Simulation summary

## zirconium germanate (C2/c)
DD-r²SCANH results
theoretical widest DOS gap near the Fermi level EF: 6.555 eV
theoretical highest occupied to lowest unoccupied eigenvalue gap: 6.555 eV

## GeAsSe, nanosheet
GGA-PBEsol results
theoretical widest DOS gap near the Fermi level EF: 0.436 eV
theoretical highest occupied to lowest unoccupied eigenvalue gap: 0.436 eV

## Cu2O (Pn-3m), Cr substituting for Cu, 1 in 16
GW (G0W0@r²SCAN) results
theoretical widest DOS gap near the Fermi level EF: 0.476 eV
theoretical highest occupied to lowest unoccupied eigenvalue gap: 0.476 eV
measured: undoped Cu2O (Pn-3m): band gap 2.17 eV (yellow series)

## Ca2ZnSi2O7 (P-421m)
OFR2 results
theoretical widest DOS gap near the Fermi level EF: 4.099 eV
theoretical highest occupied to lowest unoccupied eigenvalue gap: 4.099 eV

## In₂Al₂PAs₃ (Pmm2)
HSE06 hybrid DFT results
theoretical widest DOS gap near the Fermi level EF: 1.679 eV
theoretical highest occupied to lowest unoccupied eigenvalue gap: 1.679 eV

## Sr₃Bi₂Se₆ (R3̄m)
r²SCAN+D3(BJ) results
theoretical widest DOS gap near the Fermi level EF: 0.998 eV
theoretical highest occupied to lowest unoccupied eigenvalue gap: 0.998 eV

## HfNH (F4̄3m), As atom occupying a N lattice site (As_N), with 5% arsenic
DSH results
theoretical widest DOS gap near the Fermi level EF: 2.332 eV
theoretical highest occupied to lowest unoccupied eigenvalue gap: 2.332 eV

## delta-strontium metasilicate, Fe atom occupying a Si lattice site (Fe_Si) (site 3 of 3), substitution level 1/6
B3LYP results
theoretical widest DOS gap near the Fermi level EF: 2.714 eV
theoretical highest occupied to lowest unoccupied eigenvalue gap: 2.714 eV
net spin magnetic moment per cell: 4 μ_B
highest spin magnetic moment among all atomic sites: 3.072 μ_B